DFT results

According to vdW-DF-cx, CoSeS in P213 has an electronic DOS in a window of about ±0.4 eV centered on the Fermi energy of 0.763 states/eV per atom. According to r²SCAN, germanium incorporated on the indium sublattice (Ge_In) in In2La6NO in Fm-3m (1 of 8 replaced) (remark: doubtful) has a ΔE_sub of -0.04 eV. At the r²SCAN level, Al2Sr4Ge2AsP in Pm shows a K0 of 38 GPa. At the HSE06 level, CoPtCu5 in Cm shows an electronic DOS in a window of about ±0.4 eV centered on the Fermi energy of 0.271 states/eV per atom, a spin polarization near EF of -11.88 % and a largest local magnetic moment (spin contribution) of 2.223 Bohr magnetons. According to r²SCAN, Nb3Ge2(100) in P4/mbm (d_slab = 6.8 Å) has an electron work function of 4.28 eV. According to HSEsol, Zr4AuGe in P4/mcc has a calculated band gap Eg of 0.00 eV. According to r2SCAN+SOC, neutral interstitial lanthanum (La_i) in TlLa3C in Pm-3m (35-atom supercell, referenced to the pure elements) (remark: doubtful: it includes the strain energy of another functional's geometry) has a formation energy E_f of 1.68 eV. According to MGGAC, L21 GaNi2V has an electronic DOS in a window of about ±0.4 eV centered on the Fermi energy of 0.800 states/eV per atom. In the lab, bulk NaCl (NaCl structure, Fm-3m) shows a band gap of 8.6 eV. According to HSE06@PBE, B1 NaCl(001) (d_slab = 14.0 Å) has a calculated minimum direct energy gap of 6.398 eV. According to r²SCAN, KCd2F5 in Immm has an average volume per atom of 14.6 Å^3/atom. At the GGA-PBEsol level, Al4AgNi3 in R3m shows a lattice constant a of 2.721 Å, a c-axis length of 51.77 Å, a ρ of 5.880 g/cm3, an average nearest-neighbor distance of 2.563 Å and a shortest interatomic contact of 2.399 Å. At the GGA-PBEsol level, NiFe2Mn in R-3m (remark: doubtful) shows an average volume per atom of 10.3 Å^3/atom. At the GGA-PBEsol level, the (100) surface of FeIr2Pt in I-4m2 (7.6 Å film) shows an average nearest-neighbor distance of 2.586 Å, a film thickness (nucleus to nucleus) of 5.722 Å and a shortest interatomic contact of 2.527 Å. According to r²SCAN, a neutral Nb vacancy (14-fold site) in Nb5B2As in Fmmm (32-atom cell) has an average displacement of first-nearest-neighbor atoms away from the defect site of -0.033 Å and a maximum host-atom displacement Δr_max of 0.101 Å. According to r²SCAN, the (110) surface of In2PSb in I-42d (8.8 Å film) has an E_vac − E_VBM of 5.10 eV. According to GGA-PBEsol, the (11-20) surface of InSn in P-6m2 (19.4 Å film) (remark: doubtful: the cells may differ in a second way, such as a distortion that only some of them made, so their differences needn't come from the stated change) has a surface energy per unit area of 0.57 J m-2. According to SevenNet-0+D3(BJ) (machine-learned potential), yttrium incorporated on the barium sublattice (Y_Ba) in HfTi2BaO6 in Pmn21 (1 of 4 replaced) has a ΔE_sub of -0.47 eV. According to v2-sregTM, AlAgCo2 in P3m1 has an electronic DOS in a window of about ±0.2 eV centered on the Fermi energy of 0.640 states/eV per atom, an average Fermi velocity of 3.438 10⁵ m/s, a spin polarization near EF of -45.45 % and a largest local magnetic moment (spin contribution) of 1.895 Bohr magnetons. At the HISS level, Cr4WTa in F-43m shows an electronic DOS in a window of about ±0.4 eV centered on the Fermi energy of 0.757 states/eV per atom. According to r²SCAN, GaSb(001) in P42/mnm (d_slab = 4.3 Å) has a surface energy per unit area of 0.42 J m-2. According to v2-sregTM, VMoC in Pca21 has an electronic DOS in a window of about ±0.4 eV centered on the Fermi energy of 0.555 states/eV per atom. According to r²SCAN, tellurium incorporated on the phosphorus sublattice (Te_P) in Y6SbP2S3 in C2/m (dopant: Te, 25%) has a lattice constant a of 17.69 Å, a lattice parameter b of 4.069 Å, a c-axis length of 8.113 Å, a mean dopant–neighbour distance over the 6 closest atoms of 3.032 Å and a change in cell volume per atom of 2.159 %. At the HSEsol level, BiSc5Se4(010) in Immm (d_slab = 8.3 Å) shows an electron work function of 3.05 eV. At the GGA-PBEsol level, Zn4RuLa2 in P4/nmm shows an electronic DOS in a window of about ±0.4 eV centered on the Fermi energy of 0.426 states/eV per atom.